DFT results

compound & symmetry & system & method & remark & result \\
\hline
clean TiN(100) & - & one impact of a neutral 25 eV Ar atom, incident along the normal, aimed at a point 0.1 Å from the highest Ti atom, on a line that passes 0.10 Å from Ti 0.2 Å below the top and 0.10 Å from N 2.2 Å below the top, slab at 0 K & r2SCAN molecular dynamics & not checked against measurements; one trajectory, not a mean & final kinetic energy of the scattered Ar atom 3.14 eV; retained energy fraction of reflected Ar 12.6 %; Ar reflection angle (from the surface normal) 6 degrees; Ar scattering angle on reflection (0 = undeflected) 174 degrees \\
HfZrO4 & Pc & Ga on Hf's site next to Ti on Hf's site, polar orthorhombic phase, Hf and Zr in alternate (001) planes, charge 0, spin 1/2, about C1 symmetry, nucleus: Ti with 7 O at 1.85 to 2.38 Å, part of the defect, 1.85 Å from the atom with the most spin & DD-PBE0 on HSE06 geometries & transition-metal guests' couplings missed their lab check; a lower, rearranged state exists; much of the isotropic part may be the PAW potential's error; the orbital term is left out, and may be large & isotropic part of the ⁴⁷Ti hyperfine tensor 3.76 MHz \\
GeSi$_3$ & P$\bar{4}$m2, #115 & strontium incorporated on the silicon sublattice, ordered alloy, 2g site coordinated by 2 Si and 2 Ge, mean distance 2.38 Å & DD-RSH-CAM & may be too deep; a charge may not be stable; this method missed its lab check & (0/-) charge transition level below the CBM 0.23 eV \\
amorphous In-Ga-Zn oxide (In:Ga:Zn = 2:3:1) & - & Ga atom (bonded to 4 O; to 5 O without the defect; 3.93 Å from the defect) at an O vacancy holding one H (charge -1; as H on metal; the missing O was bonded to 2 In, 1 Ga and 1 Zn; nearest metals In at 1.7 Å, Zn at 2.2 Å, Ga at 2.3 Å, In at 3.1 Å and Ga at 3.4 Å) & HSE06 on r2SCAN geometries & such values missed their lab check; a learned potential made the glass; it may ionize in a larger cell; metals trap two of the electrons, and in HSE06 such forms are almost never as stable as charge +1; the sign means little, as η is near 1 & gallium-71 quadrupolar coupling C_Q 12.0 MHz \\
ferroelectric Pca2_1 Hf$_{0.5}$Zr$_{0.5}$O$_2$(001) film sandwiched between Mo(110) electrodes under short-circuit conditions & - & 8 cation planes thick, ordered alloy, epitaxially strained bcc Mo, ideally abrupt interfaces, single polar domain, polarization with cubic fluorite as zero, directed toward the top, extra O atom between bottom-counted cation planes 6 and 7, one per 79 Å², neutral & r2SCAN+rVV10 & not checked against measurements; includes a change in the film far from the defect & oxygen insertion energy referenced to O$_2$ at 0 K, uncorrected -1.90 eV \\
monoclinic (P21/c) Hf0.75Zr0.25O2 with Gd on 12.5% of the cation sites and compensating vacancies on 3.12% of the O sites & - & stress-free, one quasi-random Hf21Zr7Gd4O62 cell & HSE06 on r2SCAN+rVV10 geometries & not checked against measurements; 4f levels left out & calculated band gap E$_g$ (counting any defect levels) 5.2 eV \\
HfO$_2$ (polar orthorhombic Pca2₁) doped with La on 6.25% of the cation sublattice and charge-balanced by vacancies on 1.56% of O sites & - & -3% biaxial strain relative to the polar phase's (111) plane, lowest-energy orientation for this phase, one Hf$_{30}$La$_2$O$_{63}$ SQS cell & HSE06 on r2SCAN+rVV10 geometries & not checked against measurements & relative energy with respect to the ferroelectric Pca2_1 film -1.8 meV per formula unit \\
adsorbate-free Ir(111) & - & reaction NH2* → NH* + H* (ligand's decomposition on a metal; following NH3 → NH2* + H), cell cross-section 1.02 nm² parallel to the surface & rev-vdW-DF2//r2SCAN+rVV10 & not checked against measurements & forward activation energy 1.10 eV; barrier for the reverse reaction 1.12 eV \\